First-principles data

crystal & space group & system & theory & remark & result \\
\hline
amorphous In-Ga oxide (In:Ga = 1:5) & - & Ga atom (neighbours O at 1.80, 1.85 and 1.86 Å; H at 1.68 Å; nearest metal Ga at 3.08 Å; 1.68 Å from the defect) at an O vacancy holding two H (charge 0; as two H on metals; the missing O was bonded to 3 Ga; nearest metals Ga at 1.9 Å, Ga at 2.0 Å, Ga at 2.1 Å, Ga at 3.7 Å and Ga at 3.9 Å) & LAK on r2SCAN geometries & such values missed their lab check; a learned potential made the glass; the sign means little, as η is near 1 & NQCC C_Q for Ga-71 15.9 MHz; quadrupolar asymmetry parameter η$_{Q}$ 0.93 \\
cubic Rh & Fm-3m, #225 & [1-12] step on the (110) surface, unreconstructed, one layer high, from the vicinal (13 11 -1) surface with terraces 13.1 Å wide, mean over the Rh atoms with 11 neighbours within 3.20 Å & PBEsol & - & atomic shift from the bulk-truncated position perpendicular to the vicinal plane (positive toward the vacuum) 0.03 Å; mean bond-length relaxation (d − d$_{bulk}$)/d$_{bulk}$ -0.5 %; occupied d-band center relative to the Fermi level -3.01 eV \\
SiCl$_{2}$CH$_{3}$* decomposition to CH$_{3}$* and SiCl$_{2}$* over the Si-terminated (210) facet of HfSi (lattice parameters ordered b < c < a) & - & - & RPBE//rev-vdW-DF2 & - & forward barrier E$_{a}$,fwd, referenced to the adsorbed reactant 1.33 eV \\
non-crystalline In–Ga–Zn oxide with [In]:[Ga]:[Zn] = 4:1:1 & - & O atom (of a hydroxyl; neighbours In at 2.16 Å (which has 6 O), In at 2.23 Å (5 O), In at 2.51 Å (6 O); H at 0.988 Å; 0.99 Å from the defect) at interstitial H (charge +1; as a hydroxyl; nearest metals Ga at 2.6 Å, In at 2.6 Å, In at 2.8 Å, In at 3.0 Å and In at 3.3 Å) & HSE06 on r2SCAN geometries & such values missed their lab check; a learned potential made the glass; the structure isn't a minimum in HSE06; includes a lasting rearrangement of the glass; the sign means little, as η is near 1 & ¹⁷O NMR quadrupolar coupling parameter C_Q -4.93 MHz; quadrupolar asymmetry parameter η$_{Q}$ 0.90 \\